Simulation summary

Task: estimate the r2SCAN with half a core hole result for an O atom (neighbours Ga at 1.84 Å (which has 4 O), Zn at 1.89 Å (4 O), Zn at 1.95 Å (4 O)) in amorphous InGaZnO4 of low density (5.53 g/cm³) (defect-free, quenched sample 8, 1 eV broadening, energy scale calibrated to ZnO's measured peak) (remark: such values missed their lab check; a learned potential made the glass).
Answer: O K-edge onset energy (σ = 0.25 Mb) 532.23 eV, center of gravity of the O K-edge absorption from 528 to 548 eV 538.84 eV and O K-edge absorption peak energy (single peak) 535.7 eV

Task: estimate the r2SCAN with half a core hole result for an O atom (neighbours In at 2.09 Å (which has 5 O), In at 2.17 Å (6 O), In at 2.28 Å (6 O), In at 2.42 Å (6 O)) in amorphous phase of In-Ga-Zn-O with 3:2:1 cation stoichiometry (defect-free, quenched sample 1, 1 eV broadening, energy scale calibrated to ZnO's measured peak) (remark: such values missed their lab check; a learned potential made the glass).
Answer: O K-edge onset energy (σ = 0.25 Mb) 531.00 eV, center of gravity of the O K-edge absorption from 528 to 548 eV 538.35 eV, oxygen K-edge absorption peak energy (1st of 3 peaks) 532.8 eV, O K-edge photoabsorption peak location (no. 2 of 3) 539.9 eV and O K-edge XANES peak position (peak 3 of 3) 547.0 eV

Q: What does r2SCAN with half a core hole give for an O atom (of a hydroxyl; neighbours In at 2.15 Å (which has 5 O), In at 2.16 Å (5 O), In at 2.33 Å (6 O); H at 0.968 Å; 0.97 Å from the defect) at interstitial H (charge +1; as a hydroxyl; nearest metals In at 2.7 Å, In at 2.7 Å, In at 2.9 Å, Zn at 3.1 Å and In at 3.1 Å) in amorphous phase of In-Ga-Zn-O with 10:1:1 cation stoichiometry (1 eV broadening, energy scale calibrated to ZnO's measured peak) (remark: such values missed their lab check; a learned potential made the glass)?
A: The O K-edge onset energy (σ = 0.25 Mb) is 533.96 eV, the center of gravity of the O K-edge absorption from 528 to 548 eV is 540.09 eV, the oxygen K-edge absorption peak energy (1st of 3 peaks) is 536.1 eV, the O K-edge photoabsorption peak location (no. 2 of 3) is 538.6 eV and the O K-edge XANES peak position (peak 3 of 3) is 540.9 eV.

Task: estimate the LAK with a full core hole on r2SCAN geometries result for an O atom (neighbours Ga at 1.81 Å (which has 4 O), Ga at 1.85 Å (5 O), Ga at 1.96 Å (3 O); 2.5 Å from the defect) at an O vacancy (charge 0; the missing O was bonded to 2 Ga; nearest metals Ga at 1.4 Å, Ga at 1.6 Å, Ga at 2.7 Å, Ga at 3.6 Å and Ga at 3.6 Å) in amorphous Ga₂O₃ (a-Ga₂O₃) (1 eV broadening, energy scale calibrated to ZnO's measured peak) (remark: such values missed their lab check; a learned potential made the glass).
Answer: O K-edge onset energy (σ = 0.25 Mb) 533.04 eV, center of gravity of the O K-edge absorption from 528 to 548 eV 539.14 eV, oxygen K-edge absorption peak energy (1st of 3 peaks) 534.2 eV, O K-edge photoabsorption peak location (no. 2 of 3) 536.2 eV and O K-edge XANES peak position (peak 3 of 3) 544.2 eV

Task: estimate the r2SCAN with a full core hole result for an O atom (neighbours In at 2.06 Å (which has 5 O), In at 2.17 Å (6 O), Zn at 2.17 Å (5 O), In at 2.18 Å (6 O)) in amorphous phase of In-Ga-Zn-O with 4:2:3 cation stoichiometry (defect-free, quenched sample 6, 1 eV broadening, energy scale calibrated to ZnO's measured peak) (remark: such values missed their lab check; a learned potential made the glass).
Answer: O K-edge onset energy (σ = 0.25 Mb) 531.57 eV, center of gravity of the O K-edge absorption from 528 to 548 eV 538.48 eV, oxygen K-edge absorption peak energy (1st of 3 peaks) 533.8 eV, O K-edge photoabsorption peak location (no. 2 of 3) 538.3 eV and O K-edge XANES peak position (peak 3 of 3) 540.0 eV

Q: What does r2SCAN with a full core hole give for an O atom (neighbours Zn at 1.97 Å (which has 4 O), Zn at 1.97 Å (4 O), Ga at 2.00 Å (5 O), Zn at 2.08 Å (4 O); 2.56 Å from the defect) at an O vacancy (charge +2; the missing O was bonded to 4 Zn; nearest metals Zn at 1.9 Å, Zn at 2.2 Å, Zn at 2.4 Å, Zn at 2.7 Å and Zn at 2.9 Å) in amorphous phase of In-Ga-Zn-O with 1:1:2 cation stoichiometry (1 eV broadening, energy scale calibrated to ZnO's measured peak) (remark: such values missed their lab check; a learned potential made the glass)?
A: The O K-edge onset energy (σ = 0.25 Mb) is 531.95 eV, the center of gravity of the O K-edge absorption from 528 to 548 eV is 538.53 eV, the oxygen K-edge absorption peak energy (1st of 2 peaks) is 534.8 eV and the O K-edge photoabsorption peak location (no. 2 of 2) is 538.3 eV.

Q: What does r2SCAN with half a core hole give for an O atom (of a hydroxyl; neighbours Ga at 1.89 Å (which has 4 O), In at 2.16 Å (5 O), In at 2.61 Å (6 O); H at 1.040 Å; 1.04 Å from the defect) at interstitial H (charge +1; as a hydroxyl; nearest metals Ga at 2.4 Å, Ga at 2.7 Å, In at 2.8 Å, In at 2.8 Å and In at 2.8 Å) in amorphous In-Ga oxide (In:Ga = 1:1) (1 eV broadening, energy scale calibrated to ZnO's measured peak) (remark: such values missed their lab check; a learned potential made the glass)?
A: The O K-edge onset energy (σ = 0.25 Mb) is 533.33 eV, the center of gravity of the O K-edge absorption from 528 to 548 eV is 540.39 eV, the oxygen K-edge absorption peak energy (1st of 2 peaks) is 534.5 eV and the O K-edge photoabsorption peak location (no. 2 of 2) is 542.5 eV.

Task: estimate the LAK with a full core hole on r2SCAN geometries result for an O atom (neighbours Ga at 1.93 Å (which has 5 O), Zn at 1.96 Å (4 O), Zn at 2.07 Å (5 O), In at 2.30 Å (6 O)) in amorphous phase of In-Ga-Zn-O with 2:1:3 cation stoichiometry (defect-free, quenched sample 5, 1 eV broadening, energy scale calibrated to ZnO's measured peak) (remark: such values missed their lab check; a learned potential made the glass).
Answer: O K-edge onset energy (σ = 0.25 Mb) 532.02 eV, center of gravity of the O K-edge absorption from 528 to 548 eV 538.65 eV, oxygen K-edge absorption peak energy (1st of 4 peaks) 534.3 eV, O K-edge photoabsorption peak location (no. 2 of 4) 537.4 eV, O K-edge XANES peak position (peak 3 of 4) 539.8 eV and energy of the 4th of 4 peaks in the oxygen K-edge X-ray absorption spectrum 543.4 eV

Task: estimate the r2SCAN with half a core hole result for an O atom (neighbours In at 2.07 Å (which has 5 O), In at 2.08 Å (5 O), In at 2.11 Å (4 O)) in amorphous In₂O₃ (a-In₂O₃) (defect-free, quenched sample 7, 1 eV broadening, energy scale calibrated to ZnO's measured peak) (remark: such values missed their lab check; a learned potential made the glass).
Answer: O K-edge onset energy (σ = 0.25 Mb) 531.18 eV, center of gravity of the O K-edge absorption from 528 to 548 eV 538.67 eV, oxygen K-edge absorption peak energy (1st of 4 peaks) 533.5 eV, O K-edge photoabsorption peak location (no. 2 of 4) 536.2 eV, O K-edge XANES peak position (peak 3 of 4) 539.8 eV and energy of the 4th of 4 peaks in the oxygen K-edge X-ray absorption spectrum 546.2 eV

Q: What does r2SCAN with half a core hole give for an O atom (neighbours Ga at 1.94 Å (which has 5 O), Ga at 1.95 Å (5 O), Ga at 2.15 Å (5 O), In at 2.18 Å (5 O); 2.49 Å from the defect) at an O vacancy (charge 0; the missing O was bonded to 1 In and 2 Ga; nearest metals Ga at 1.5 Å, Ga at 1.5 Å, In at 2.3 Å, Ga at 2.7 Å and Ga at 3.5 Å) in amorphous phase of In-Ga-Zn-O with 2:3:1 cation stoichiometry (1 eV broadening, energy scale calibrated to ZnO's measured peak) (remark: such values missed their lab check; a learned potential made the glass)?
A: The O K-edge onset energy (σ = 0.25 Mb) is 532.09 eV, the center of gravity of the O K-edge absorption from 528 to 548 eV is 539.16 eV, the oxygen K-edge absorption peak energy (1st of 2 peaks) is 535.3 eV and the O K-edge photoabsorption peak location (no. 2 of 2) is 540.9 eV.

Q: What does LAK with a full core hole on r2SCAN geometries give for an O atom (neighbours Ga at 1.87 Å (which has 4 O), Zn at 2.08 Å (4 O), In at 2.18 Å (6 O), In at 2.40 Å (6 O); 2.6 Å from the defect) at an O vacancy (charge +2; the missing O was bonded to 1 In and 2 Ga; nearest metals In at 2.4 Å, Ga at 2.4 Å, Zn at 2.7 Å, Zn at 2.8 Å and Zn at 3.0 Å) in amorphous phase of In-Ga-Zn-O with 1:2:1 cation stoichiometry (1 eV broadening, energy scale calibrated to ZnO's measured peak) (remark: such values missed their lab check; a learned potential made the glass)?
A: The O K-edge onset energy (σ = 0.25 Mb) is 532.08 eV, the center of gravity of the O K-edge absorption from 528 to 548 eV is 538.14 eV, the oxygen K-edge absorption peak energy (1st of 2 peaks) is 534.3 eV and the O K-edge photoabsorption peak location (no. 2 of 2) is 537.8 eV.

Task: estimate the r2SCAN with a full core hole result for an O atom (neighbours In at 2.06 Å (which has 6 O), In at 2.07 Å (5 O), In at 2.14 Å (5 O)) in amorphous In-Ga-Zn oxide (In:Ga:Zn = 3:1:1) (defect-free, quenched sample 6, 1 eV broadening, energy scale calibrated to ZnO's measured peak) (remark: such values missed their lab check; a learned potential made the glass).
Answer: O K-edge onset energy (σ = 0.25 Mb) 531.23 eV, center of gravity of the O K-edge absorption from 528 to 548 eV 538.60 eV, oxygen K-edge absorption peak energy (1st of 2 peaks) 532.7 eV and O K-edge photoabsorption peak location (no. 2 of 2) 541.6 eV

Task: estimate the r2SCAN with a full core hole result for an O atom (neighbours Zn at 2.05 Å (which has 5 O), In at 2.07 Å (5 O), In at 2.20 Å (5 O), In at 2.38 Å (6 O); 3.78 Å from the defect) at an O vacancy (charge 0; the missing O was bonded to 3 In and 1 Zn; nearest metals Zn at 1.8 Å, In at 1.8 Å, In at 2.5 Å, In at 2.7 Å and Zn at 3.8 Å) in amorphous indium zinc oxide with an atomic In:Zn ratio of 2:1 (1 eV broadening, energy scale calibrated to ZnO's measured peak) (remark: such values missed their lab check; a learned potential made the glass).
Answer: O K-edge onset energy (σ = 0.25 Mb) 531.09 eV, center of gravity of the O K-edge absorption from 528 to 548 eV 538.00 eV, oxygen K-edge absorption peak energy (1st of 2 peaks) 534.7 eV and O K-edge photoabsorption peak location (no. 2 of 2) 537.9 eV

Q: What does r2SCAN with a full core hole give for an O atom (neighbours Ga at 1.84 Å (which has 4 O), Ga at 1.84 Å (4 O), Zn at 2.01 Å (4 O)) in amorphous Ga-Zn oxide (Ga:Zn = 1:1) (defect-free, quenched sample 8, 1 eV broadening, energy scale calibrated to ZnO's measured peak) (remark: such values missed their lab check; a learned potential made the glass)?
A: The O K-edge onset energy (σ = 0.25 Mb) is 532.70 eV, the center of gravity of the O K-edge absorption from 528 to 548 eV is 538.63 eV, the oxygen K-edge absorption peak energy (1st of 3 peaks) is 535.0 eV, the O K-edge photoabsorption peak location (no. 2 of 3) is 537.0 eV and the O K-edge XANES peak position (peak 3 of 3) is 545.1 eV.

Q: What does r2SCAN with half a core hole give for an O atom (neighbours Ga at 1.84 Å (which has 4 O), Ga at 1.89 Å (4 O), Ga at 1.92 Å (4 O); 2.33 Å from the defect) at an O vacancy (charge +2; the missing O was bonded to 3 Ga; nearest metals Ga at 1.9 Å, Ga at 2.2 Å, Ga at 2.3 Å, Ga at 3.0 Å and Ga at 3.5 Å) in amorphous gallium zinc oxide with an atomic Ga:Zn ratio of 5:1 (1 eV broadening, energy scale calibrated to ZnO's measured peak) (remark: such values missed their lab check; a learned potential made the glass)?
A: The O K-edge onset energy (σ = 0.25 Mb) is 533.24 eV, the center of gravity of the O K-edge absorption from 528 to 548 eV is 539.36 eV, the oxygen K-edge absorption peak energy (1st of 2 peaks) is 535.9 eV and the O K-edge photoabsorption peak location (no. 2 of 2) is 546.3 eV.

Task: estimate the r2SCAN with half a core hole result for an O atom (neighbours Ga at 1.91 Å (which has 5 O), In at 2.12 Å (6 O), In at 2.13 Å (5 O); 2.78 Å from the defect) at an O vacancy (charge 0; the missing O was bonded to 1 In and 2 Ga; nearest metals In at 1.5 Å, Ga at 1.8 Å, Ga at 2.5 Å, Ga at 3.4 Å and Ga at 3.7 Å) in amorphous indium gallium oxide with an atomic In:Ga ratio of 1:5 (1 eV broadening, energy scale calibrated to ZnO's measured peak) (remark: such values missed their lab check; a learned potential made the glass).
Answer: O K-edge onset energy (σ = 0.25 Mb) 531.43 eV, center of gravity of the O K-edge absorption from 528 to 548 eV 538.72 eV, oxygen K-edge absorption peak energy (1st of 4 peaks) 533.2 eV, O K-edge photoabsorption peak location (no. 2 of 4) 535.5 eV, O K-edge XANES peak position (peak 3 of 4) 539.0 eV and energy of the 4th of 4 peaks in the oxygen K-edge X-ray absorption spectrum 543.1 eV